Computed values

According to PBEsol, Ni-site Cl in the Σ5 (310)/[001] symmetric tilt GB of NiAl with the CsCl structure (solute coverage of 1.29 nm⁻²) (remark: not checked against measurements) has a segregation energy at the most favorable site relative to the corresponding bulk NiAl site, negative if segregating of -1.73 eV.